Simulation summary

* C18Ho10Mn13 (I-43m): DFT (r2SCAN) atomic volume 13 A^3/atom
* NRhTi2 (R-3m): DFT (r2SCAN) intraband plasma frequency 4.53 eV, root mean square (RMS) electron velocity on the Fermi surface 3.25 ×10⁵ m/s, product of electrical resistivity ρ and carrier mean free path λ 8.69 ×10⁻¹⁶ Ω m², minimum plasma frequency 3.16 eV, highest plasma frequency ω_p in any direction 5.08 eV, electrical resistivity times electron mean free path (ρ·λ) for transport along the best axis 6.93 ×10⁻¹⁶ Ω m²
* NpHAt2 (R3m): r2SCAN+rVV10 mean Np Bader volume 21.7 Å³, mean H Bader volume 8.4 Å³, mean At Bader volume 44.6 Å³
* Mo3Nb2W4 (P-3m1): DFT (r2SCAN) K_0 270 GPa
* Al2CoRu (P4/mmm): DFT (r2SCAN) wavelength at the reflectance minimum 670 nm, reflectance at the dip minimum 43 %
* GePd2SiY (I4mm): DFT (r2SCAN) Y 4d electron count per atom (filled states) 2.0, DOS-weighted average of E − E_F over occupied Y 4d states -2.55 eV, Pd 4d electron count per atom (filled states) 9.3, DOS-weighted average of E − E_F over occupied Pd 4d states -3.78 eV, Ge 4s electron count per atom (filled states) 1.3, DOS-weighted average of E − E_F over occupied Ge 4s states -9.38 eV
* FeO7P2 (P21/c): r2SCAN+U mean Fe Bader volume 7.3 Å³, mean P Bader volume 2.8 Å³, mean O Bader volume 16.4 Å³
* Au4Mg2Ni (I4/mmm): DFT (r2SCAN) calculated fundamental gap including spin–orbit effects 0.00 eV
* Th2Ta2O9 (C2221): DFT (r2SCAN) second-order elastic constant C44 86.9 GPa, second-order elastic constant C55 77.6 GPa, second-order elastic constant C66 58.9 GPa
* LaMg4Pt2 (P42/mnm): DFT (r2SCAN) mean La Bader volume 23.8 Å³, mean Mg Bader volume 7.3 Å³, mean Pt Bader volume 46.7 Å³
* BaIn5Rh2 (Immm): DFT (r2SCAN) second-order elastic constant C44 25.1 GPa, second-order elastic constant C55 27.8 GPa, second-order elastic constant C66 40.8 GPa
* GaPuRh (P-62m): DFT (r2SCAN) Pu 6d contribution to N(E_F) in states per eV per Pu atom 0.39, Pu 5f contribution to N(E_F) in states per eV per Pu atom 1.91, Rh 4d contribution to N(E_F) in states per eV per Rh atom 0.39, Ga 4s contribution to N(E_F) in states per eV per Ga atom 0.031, Ga 4p contribution to N(E_F) in states per eV per Ga atom 0.37
* Au2O4Y (C2/c): DFT (r2SCAN) second-order elastic constant C11 231 GPa, second-order elastic constant C12 113 GPa, second-order elastic constant C13 115 GPa, second-order elastic constant C22 277 GPa, second-order elastic constant C23 125 GPa, second-order elastic constant C33 229 GPa
* β-SrCN2 (R-3m): DFT (r2SCAN) m_e* 0.59 m_0
* CuGaN2Ti4 (P-6m2): DFT (r2SCAN) imaginary dielectric function ε_2 (interband only) at 3 eV 13, imaginary dielectric function ε_2 (interband only) at 5 eV 11
* CsPuRhS3 (P21/m): r2SCAN+rVV10 formation energy from the elements -1.4 eV per atom
* LaAu4Si2 (Cmmm): DFT (r2SCAN) atomic volume 19 A^3/atom
* AgIrNSr2 (P4/mmm): DFT (r2SCAN) intraband plasma frequency 4.74 eV, root mean square (RMS) electron velocity on the Fermi surface 7.23 ×10⁵ m/s, product of electrical resistivity ρ and carrier mean free path λ 16.6 ×10⁻¹⁶ Ω m², minimum plasma frequency 3.24 eV, highest plasma frequency ω_p in any direction 6.82 eV, electrical resistivity times electron mean free path (ρ·λ) for transport along the best axis 8.88 ×10⁻¹⁶ Ω m²
* Ca2Se4Sn (Pbam): r2SCAN+rVV10 energy separation between the two highest valence bands 0.00 eV
* YP2 (P21/c): DFT (r2SCAN) Fermi-level density of states 0.027 per eV per atom
* Ba6Lu2O18W3 (R-3m): DFT (r2SCAN) zz component of the Lu electric-field-gradient tensor in its principal axis system 3.10 ×10²¹ V/m², lutetium electric field gradient (EFG) asymmetry parameter 0.00, Lu quadrupolar coupling constant C_Q (absolute value) 261 MHz, Lu NQR frequency ν_NQR (highest line) 56.0 MHz
* TmCrTeO6 (P-31c): r2SCAN+U zz component of the O electric-field-gradient tensor in its principal axis system 9.78 ×10²¹ V/m², oxygen electric field gradient (EFG) asymmetry parameter 0.76, O quadrupolar coupling constant C_Q (absolute value) 6.05 MHz, O NQR frequency ν_NQR (highest line) 1.67 MHz
* H3O4P (P21/c): r2SCAN+rVV10 shifted to the HSE06 gap threshold energy for direct absorption of 1 per micrometer 8.73 eV, calculated onset–gap separation (E_onset − E_gap) 0.74 eV, threshold energy for direct absorption of 10 per micrometer 9.68 eV, direct absorption coefficient at 589 nm 0.00 per μm, maximum theoretical PV efficiency for a 0.5-micrometer-thick absorber (direct absorption only) 0.0 %
* N2RhTi4 (Cmcm): DFT (r2SCAN) zz component of the Rh electric-field-gradient tensor in its principal axis system -9.17 ×10²¹ V/m², rhodium electric field gradient (EFG) asymmetry parameter 0.80, zz component of the N electric-field-gradient tensor in its principal axis system 0.09 ×10²¹ V/m², nitrogen electric field gradient (EFG) asymmetry parameter 0.42, N quadrupolar coupling constant C_Q (absolute value) 0.044 MHz, N NQR frequency ν_NQR (highest line) 0.038 MHz